DFT results

the TiGeSi(001) surface [C2/c] (10.9 Å slab) was studied in DFT-PBE, where its mean distance to the nearest neighbour equals 2.573 Å, its distance between the film's outermost nuclei equals 9.159 Å and its shortest distance between two atoms equals 2.488 Å.

A neutral missing potassium atom in KAlF₄ [P4/mbm] (24-atom host supercell) was studied in DFT-PBEsol, where its net spin moment of the cell equals 1 μB and its largest spin moment on one atom equals 0.064 μB.